DFT results

compound  symmetry  system  observed  functional  remark  surface energy per unit area [J m-2]
orthorhombic LaGaO3  -  (100) face, film thickness 11.0 Å  -  GGA-PBEsol  -  1.19
HfTiGe2Si2  C2  (100) face, film thickness 4.4 Å  -  SevenNet-l3i5 (machine-learned potential)  -  1.23
MgHg2Te3  I-4m2  (100) face, film thickness 6.9 Å  -  GGA-PBEsol  -  0.25
Sr2GaSbO6  I4/m  (100) face, film thickness 11.0 Å  -  MACE-MPA-0+D3(BJ) (machine-learned potential)  -  1.39
LaAg2  Imma  (110) face, film thickness 10.0 Å  -  GGA-PBE  doubtful: it includes the strain energy of another functional's geometry  0.88
MgC2  I4/mmm  (001) face, film thickness 14.1 Å  -  SCAN  doubtful: it includes the strain energy of another functional's geometry  1.17
YCo2Ge2  I4/mmm  (100) face, film thickness 7.8 Å  -  r²SCAN+rVV10  doubtful: it includes the strain energy of another functional's geometry  2.20
CaZrGa2Pb2  Amm2  (010) face, film thickness 8.7 Å  -  PET-MAD-S 1.6 (machine-learned potential)  -  0.79
Au2O3  Fdd2  (010) face, film thickness 6.4 Å  -  GGA-PBE  doubtful: it includes the strain energy of another functional's geometry  1.22
AuScO2  P63/mmc  (10-10) surface, 13.9 Å film  -  MACE-MPA-0 (machine-learned potential)  -  0.78
tetragonal WSi2  -  (110) face, film thickness 9.0 Å  -  SevenNet-l3i5 (machine-learned potential)  -  1.66
Na2PbO2  P2_12_12_1  (010) face, film thickness 13.5 Å  -  r²SCAN  doubtful: it includes the strain energy of another functional's geometry  0.79
tetragonal rutile VO2  -  (100) face, film thickness 9.1 Å  -  DFT-LDA  -  1.01
TaNbC2  P-6m2  (11-20) face, film thickness 9.2 Å  -  GGA-PBE  doubtful: it includes the strain energy of another functional's geometry  2.35
zincblende HgSe  F-43m  (110) face, film thickness 4.3 Å  -  r²SCAN  -  0.15
C-type Lu2Si2O7  -  (110) face, film thickness 5.3 Å  -  r²SCAN  doubtful: it includes the strain energy of another functional's geometry  1.28
Li2GeO3  Cmc2_1  (100) face, film thickness 14.4 Å  -  GGA-PBE  doubtful: it includes the strain energy of another functional's geometry  0.53
Fe2O3  R-3c  (0001) surface, 8.9 Å film  Fe2O3 (haematite, R-3c): mean surface energy 1.357 J/m² (surface free energy in vacuo)  rigid-ion Morse (force field)  -  3.66
B27 TiSi  -  (100) face, film thickness 6.5 Å  -  PET-OMat-S (machine-learned potential)  -  2.27
GaAlO3  R3c  (11-20) surface, 9.9 Å film  -  GGA-PBE  -  1.54
WN2  P6_3/mmc  (11-20) face, film thickness 5.8 Å  -  PET-OMat-S (machine-learned potential)  -  3.17
TiCd  P4/nmm  (100) face, film thickness 8.6 Å  -  r²SCAN  doubtful: it includes the strain energy of another functional's geometry  1.33
Pt2Ge3  Pnma  (001) surface, 9.3 Å film  -  r²SCAN  doubtful: it includes the strain energy of another functional's geometry  1.28
Nb2GeSe  Imm2  (100) face, film thickness 5.2 Å  -  PET-MAD-S 1.6 (machine-learned potential)  -  1.98
TaNSe  P2_1/c  (010) face, film thickness 5.7 Å  -  GGA-PBEsol  -  0.96
Ti2MnCo  P4/mmm  (110) surface, 6.3 Å film  -  MACE-MPA-0 (machine-learned potential)  -  2.29
ferroelectric NaNO2  -  (010) face, film thickness 8.1 Å  -  PBEsol+D3(BJ)  doubtful: it includes the strain energy of another functional's geometry  0.50
CoNiSi2  Pmm2  (110) face, film thickness 6.6 Å  -  PET-OMat-S (machine-learned potential)  -  1.18
ScGaN2  Pmn21  (100) surface, 10.0 Å film  -  PET-OMAD-S+D3(BJ) (machine-learned potential)  -  1.86
Ni2Ge3  P-3m1  (10-10) surface, 7.0 Å film  -  SevenNet-l3i5 (machine-learned potential)  -  0.76
delafossite CuInO2  R-3m  (10-10) face, film thickness 3.8 Å  -  DFT-LDA  doubtful: it includes the strain energy of another functional's geometry  1.39
NbVO5  Cm  (010) face, film thickness 9.3 Å  -  PET-OMat-S+D3(BJ) (machine-learned potential)  -  0.78